Formula, Symmetry, Case, Theory, Remark, Isotropic ¹⁷O hyperfine coupling a [MHz], Axial ¹⁷O hyperfine coupling b (A∥ = a + 2b) [MHz]
sapphire (alumina), -, "complex formed by a missing Al atom and a Ga atom occupying an Al lattice site, charge 0, spin 3/2, about C1 symmetry, nucleus: O with 2 Al at 1.87 to 1.93 Å and 1 Ga at 2.03 Å, with the most spin", r²SCAN on HSE06 geometries, a state with opposed spins is lower; the ground state is unsure; in a test radical the isotropic part was over 25% off the all-electron value, -29.5, -36.4
monoclinic hafnium oxide, -, "Lu atom occupying a Hf lattice site, charge 0, spin 1/2, about C1 symmetry, nucleus: O with 2 Hf at 2.11 to 2.21 Å and 1 Lu at 2.25 Å, with the most spin", r²SCAN on HSE06 geometries, "a lower, rearranged state exists; in a test radical the isotropic part was over 25% off the all-electron value", -74.7, -95.8
monoclinic zirconia, "P2_1/c, #14", "complex formed by an Y atom occupying a Zr lattice site and an Al atom occupying a Zr lattice site, charge -1, spin 1/2, about C1 symmetry, nucleus: O with 3 Zr at 2.11 to 2.17 Å and 1 O at 2.18 Å, 2.18 Å from the atom with the most spin", r²SCAN on HSE06 geometries, this charge is never the stable one; in a test radical the isotropic part was over 25% off the all-electron value, -86.0, -66.9